First-principles data

the (10$\bar{1}$0) In$_3$CoSc$_3$Ge$_2$ surface in P$\bar{6}$2m (12.1 Å thick) was studied in LDA (remark: doubtful: it includes the strain energy of another functional's geometry), where its γ$_{surf}$ equals 1.18 J m⁻².

the (110) InNb$_5$ surface in P4/mmm (9.6 Å thick) was studied in HSE06 (remark: doubtful: it includes the strain energy of another functional's geometry), where its γ$_{surf}$ equals 2.13 J m⁻².

Within r2SCAN, the (001) Zn$_6$Cu$_5$Pt surface in Immm (17.2 Å thick) is found to have a γ$_{surf}$ of 1.48 J m⁻².

the (001) Sn$_2$FeLiO$_6$ surface in C2/c (5.5 Å thick) was studied in HSE06 (remark: not the ground state), where its γ$_{surf}$ equals 1.08 J m⁻².